{"compound": "m-HfO2", "system": "tantalum interstitial, net magnetization 1 μB (q = +4), 0 μB (q = +3)", "method": "DD-r²SCAN", "remark": "the spin is unsure; an unsure charge correction; such values missed their lab check", "spectral width of the emission at T = 0 K (e⁻ capture, initial q = +4) [eV]": 0.48}
{"compound": "4H-SiC", "space_group": "P6_3mc, No. 186", "system": "interstitial silicon, net magnetization 1 μB (q = +3), 0 μB (q = +2)", "method": "DD-r²SCAN", "remark": "one charge is never the lowest (negative U); such values missed their lab check", "spectral width of the emission at T = 0 K (e⁻ capture, initial q = +3) [eV]": 0.40, "PL band width W(0 K) for hole capture by the +2 state [eV]": 0.43}
{"compound": "β-Si3N4", "space_group": "P63/m", "system": "interstitial H next to interstitial O, net spin 1 μB at charge -2 and 0 μB at charge -3, in a metastable form at charge -3", "method": "DD-r²SCAN", "remark": "one charge is never the lowest (negative U); the pair isn't bound at some charges; such values missed their lab check", "PL band width W(0 K) for hole capture by the -3 state [eV]": 0.81}
{"compound": "GaN", "system": "complex formed by silicon at the gallium position and a missing nitrogen atom, spin magnetic moments of 1 and 0 μB in charge states +3 and +2, respectively, metastable in charge state +3", "method": "HSE06", "remark": "one charge is never the lowest (negative U); the pair isn't bound at some charges; such values missed their lab check", "spectral width of the emission at T = 0 K (e⁻ capture, initial q = +3) [eV]": 0.44}
{"compound": "Si", "system": "tellurium substitutional, net magnetization 0 μB (q = +2), 1 μB (q = +1)", "method": "HSE06", "remark": "such values missed their lab check", "spectral width of the emission at T = 0 K (e⁻ capture, initial q = +2) [eV]": 0.07, "PL band width W(0 K) for hole capture by the +1 state [eV]": 0.08}